Calculations on OsGa2Sn in P42/mnm with PBEsol yield a minimum plasma energy ħω_p over all directions of 0.79 eV, a highest Drude plasma frequency along any direction of 1.29 eV, a Fermi velocity (RMS average) of 1.91 10⁵ m/s, a resistivity × mean free path (ρλ) of 105.9 10⁻¹⁶ Ω m², a ρ × λ (best axis) of 66.1 10⁻¹⁶ Ω m² and a resistivity times electron mean free path along the axis where the product is largest of 151.6 10⁻¹⁶ Ω m².
With PBE, we obtain for L12 TiCo3 in Pm-3m a minimum plasma energy ħω_p over all directions of 4.67 eV, a highest Drude plasma frequency along any direction of 4.67 eV, a Fermi velocity (RMS average) of 2.98 10⁵ m/s, a resistivity × mean free path (ρλ) of 8.1 10⁻¹⁶ Ω m², a ρ × λ (best axis) of 8.1 10⁻¹⁶ Ω m² and a resistivity times electron mean free path along the axis where the product is largest of 8.1 10⁻¹⁶ Ω m².
Calculations on Nb2Pd2Zn in I4/mmm with PBE yield a minimum plasma energy ħω_p over all directions of 4.85 eV, a highest Drude plasma frequency along any direction of 5.22 eV, a Fermi velocity (RMS average) of 5.58 10⁵ m/s, a resistivity × mean free path (ρλ) of 11.9 10⁻¹⁶ Ω m², a ρ × λ (best axis) of 11.8 10⁻¹⁶ Ω m² and a resistivity times electron mean free path along the axis where the product is largest of 12.1 10⁻¹⁶ Ω m².
Calculations on Mo3Re in Fm-3m with r2SCAN yield a minimum plasma energy ħω_p over all directions of 8.56 eV, a highest Drude plasma frequency along any direction of 8.56 eV, a Fermi velocity (RMS average) of 7.13 10⁵ m/s, a resistivity × mean free path (ρλ) of 5.1 10⁻¹⁶ Ω m², a ρ × λ (best axis) of 5.1 10⁻¹⁶ Ω m² and a resistivity times electron mean free path along the axis where the product is largest of 5.1 10⁻¹⁶ Ω m².
With r2SCAN, we obtain for LuNiBC in P4/nmm a minimum plasma energy ħω_p over all directions of 3.26 eV, a highest Drude plasma frequency along any direction of 3.72 eV, a Fermi velocity (RMS average) of 5.42 10⁵ m/s, a resistivity × mean free path (ρλ) of 24.1 10⁻¹⁶ Ω m², a ρ × λ (best axis) of 20.1 10⁻¹⁶ Ω m² and a resistivity times electron mean free path along the axis where the product is largest of 26.8 10⁻¹⁶ Ω m².
Calculations on Rh3ZnAl2 in P-3m1 with r2SCAN yield a minimum plasma energy ħω_p over all directions of 4.11 eV, a highest Drude plasma frequency along any direction of 5.39 eV, a Fermi velocity (RMS average) of 7.94 10⁵ m/s, a resistivity × mean free path (ρλ) of 16.9 10⁻¹⁶ Ω m², a ρ × λ (best axis) of 15.2 10⁻¹⁶ Ω m² and a resistivity times electron mean free path along the axis where the product is largest of 22.1 10⁻¹⁶ Ω m².
With r2SCAN, we obtain for La4As3Te in R-3m a minimum plasma energy ħω_p over all directions of 2.29 eV, a highest Drude plasma frequency along any direction of 3.13 eV, a Fermi velocity (RMS average) of 5.92 10⁵ m/s, a resistivity × mean free path (ρλ) of 36.0 10⁻¹⁶ Ω m², a ρ × λ (best axis) of 30.9 10⁻¹⁶ Ω m² and a resistivity times electron mean free path along the axis where the product is largest of 53.9 10⁻¹⁶ Ω m².
With r2SCAN, we obtain for Ti3B2C2 in R-3m a minimum plasma energy ħω_p over all directions of 3.77 eV, a highest Drude plasma frequency along any direction of 3.98 eV, a Fermi velocity (RMS average) of 6.55 10⁵ m/s, a resistivity × mean free path (ρλ) of 22.7 10⁻¹⁶ Ω m², a ρ × λ (best axis) of 21.6 10⁻¹⁶ Ω m² and a resistivity times electron mean free path along the axis where the product is largest of 23.3 10⁻¹⁶ Ω m².
Calculations on Ba3TlN in P63/mmc with PBEsol yield a minimum plasma energy ħω_p over all directions of 2.41 eV, a highest Drude plasma frequency along any direction of 3.03 eV, a Fermi velocity (RMS average) of 3.45 10⁵ m/s, a resistivity × mean free path (ρλ) of 21.8 10⁻¹⁶ Ω m², a ρ × λ (best axis) of 19.6 10⁻¹⁶ Ω m² and a resistivity times electron mean free path along the axis where the product is largest of 28.1 10⁻¹⁶ Ω m².
Calculations on BaTh2Se6 in Immm with r²SCAN+rVV10 yield a minimum plasma energy ħω_p over all directions of 0.73 eV, a highest Drude plasma frequency along any direction of 6.61 eV, a Fermi velocity (RMS average) of 10.99 10⁵ m/s, a resistivity × mean free path (ρλ) of 38.2 10⁻¹⁶ Ω m², a ρ × λ (best axis) of 13.8 10⁻¹⁶ Ω m² and a resistivity times electron mean free path along the axis where the product is largest of 387.1 10⁻¹⁶ Ω m².
Calculations on VW in Imma with r2SCAN yield a minimum plasma energy ħω_p over all directions of 5.77 eV, a highest Drude plasma frequency along any direction of 7.06 eV, a Fermi velocity (RMS average) of 5.25 10⁵ m/s, a resistivity × mean free path (ρλ) of 6.8 10⁻¹⁶ Ω m², a ρ × λ (best axis) of 5.8 10⁻¹⁶ Ω m² and a resistivity times electron mean free path along the axis where the product is largest of 8.3 10⁻¹⁶ Ω m².
With r2SCAN, we obtain for AlB in P63/mmc a minimum plasma energy ħω_p over all directions of 9.39 eV, a highest Drude plasma frequency along any direction of 10.26 eV, a Fermi velocity (RMS average) of 13.80 10⁵ m/s, a resistivity × mean free path (ρλ) of 7.6 10⁻¹⁶ Ω m², a ρ × λ (best axis) of 7.1 10⁻¹⁶ Ω m² and a resistivity times electron mean free path along the axis where the product is largest of 7.8 10⁻¹⁶ Ω m².
With r2SCAN, we obtain for CaZn3 in P63/mmc a minimum plasma energy ħω_p over all directions of 5.21 eV, a highest Drude plasma frequency along any direction of 6.53 eV, a Fermi velocity (RMS average) of 7.90 10⁵ m/s, a resistivity × mean free path (ρλ) of 12.5 10⁻¹⁶ Ω m², a ρ × λ (best axis) of 9.9 10⁻¹⁶ Ω m² and a resistivity times electron mean free path along the axis where the product is largest of 14.3 10⁻¹⁶ Ω m².
With r2SCAN, we obtain for CaSiH in Cmcm a minimum plasma energy ħω_p over all directions of 3.43 eV, a highest Drude plasma frequency along any direction of 5.46 eV, a Fermi velocity (RMS average) of 7.21 10⁵ m/s, a resistivity × mean free path (ρλ) of 20.9 10⁻¹⁶ Ω m², a ρ × λ (best axis) of 12.3 10⁻¹⁶ Ω m² and a resistivity times electron mean free path along the axis where the product is largest of 32.1 10⁻¹⁶ Ω m².
Calculations on Y4ScGe3 in P-31m with PBE yield a minimum plasma energy ħω_p over all directions of 1.54 eV, a highest Drude plasma frequency along any direction of 1.74 eV, a Fermi velocity (RMS average) of 2.02 10⁵ m/s, a resistivity × mean free path (ρλ) of 41.6 10⁻¹⁶ Ω m², a ρ × λ (best axis) of 32.5 10⁻¹⁶ Ω m² and a resistivity times electron mean free path along the axis where the product is largest of 48.4 10⁻¹⁶ Ω m².
Calculations on PaWBeB in P212121 with PBEsol yield a minimum plasma energy ħω_p over all directions of 1.81 eV, a highest Drude plasma frequency along any direction of 1.93 eV, a Fermi velocity (RMS average) of 1.57 10⁵ m/s, a resistivity × mean free path (ρλ) of 24.4 10⁻¹⁶ Ω m², a ρ × λ (best axis) of 23.7 10⁻¹⁶ Ω m² and a resistivity times electron mean free path along the axis where the product is largest of 25.6 10⁻¹⁶ Ω m².